Computed values

compound & system & theory & remark & ⁷¹Ga QCC (C_Q) [MHz] \\
\hline
melt-quenched amorphous InGaZnO₄ (quench rate 3 K/ps) & Ga atom (bonded to 4 O at 1.82 to 1.91 Å), defect-free, quenched sample 1 & HSE06 on r2SCAN geometries & such values missed their lab check; a learned potential made the glass & 23.5 \\